DFT results

Ti3ZrS8 (space group R-3m) by r²SCAN+D3(BJ) → density 3.300 g/cm³, mean distance to the nearest neighbour 2.438 Å, lattice constant a 6.958 Å, mean distance from the Ti site to its 6 nearest neighbours 2.432 Å
trigonal SnCdS2 (space group P-3m1, no. 164) by DFT-PBEsol → density 5.537 g/cm³, mean distance to the nearest neighbour 2.770 Å, lattice constant a 3.896 Å, lattice constant c 6.734 Å, mean distance from the Cd site to its 12 nearest neighbours 3.224 Å
monoclinic Ca2Ag2MnNi7 (space group Pm, no. 6) by DFT-r2SCAN → density 7.360 g/cm³, mean distance to the nearest neighbour 2.578 Å, lattice constant a 4.941 Å, lattice constant b 4.970 Å, lattice constant c 6.999 Å, β of the conventional cell 90.55 °
orthorhombic LaNi4Co (space group Cmmm, no. 65) by DFT-PBEsol → density 8.724 g/cm³, mean distance to the nearest neighbour 2.480 Å, lattice constant a 4.989 Å, lattice constant b 8.422 Å, lattice constant c 3.919 Å, mean distance from the Co site to its 8 nearest neighbours 2.416 Å
orthorhombic Mo2ZrVSe8 (space group Pmm2, no. 25) by r²SCAN+D3(BJ) → density 6.234 g/cm³, mean distance to the nearest neighbour 2.540 Å, lattice constant a 3.388 Å, lattice constant b 12.79 Å, lattice constant c 5.934 Å, mean distance from the Zr site to its 6 nearest neighbours 2.650 Å
orthorhombic Ge4SPoTe2 (space group Fmm2, no. 42) by DFT-HSE06 → density 6.061 g/cm³, mean distance to the nearest neighbour 2.658 Å, lattice constant a 8.182 Å, lattice constant b 11.83 Å, lattice constant c 8.907 Å, mean distance from the Po site to its 6 nearest neighbours 3.051 Å
NbPdSi (space group Imma) by DFT-r2SCAN → density 8.496 g/cm³, mean distance to the nearest neighbour 2.595 Å, lattice constant a 5.075 Å, lattice constant b 5.093 Å, lattice constant c 6.879 Å, mean distance from the Pd site to its 6 nearest neighbours 2.507 Å
monoclinic W2Mo2CrC5 (space group Cm, no. 8) by DFT-r2SCAN → density 11.11 g/cm³, mean distance to the nearest neighbour 2.152 Å, lattice constant a 5.763 Å, lattice constant b 5.582 Å, lattice constant c 12.56 Å, β of the conventional cell 96.59 °
orthorhombic Sr2La2CuAgO8 (space group Amm2, no. 38) by DFT-r2SCAN → density 6.418 g/cm³, mean distance to the nearest neighbour 2.117 Å, lattice constant a 5.553 Å, lattice constant b 5.560 Å, lattice constant c 12.61 Å, mean distance from the Sr site to its first shell of neighbours 2.687 Å
monoclinic La4SnAsTe2 (space group P2/m, no. 10) by DFT-r2SCAN → density 6.177 g/cm³, mean distance to the nearest neighbour 3.177 Å, lattice constant a 7.889 Å, lattice constant b 4.555 Å, lattice constant c 7.963 Å, β of the conventional cell 109.3 °
cubic V7Ag (space group Im-3m, no. 229) by DFT-r2SCAN → density 7.059 g/cm³, mean distance to the nearest neighbour 2.608 Å, lattice constant a 6.023 Å, mean distance from the Ag site to its 8 nearest neighbours 2.608 Å
ReSTe (space group Cm) by r²SCAN+rVV10 → density 8.872 g/cm³, mean distance to the nearest neighbour 2.475 Å, lattice constant a 27.00 Å, lattice constant b 3.186 Å, lattice constant c 6.133 Å, β of the conventional cell 101.0 °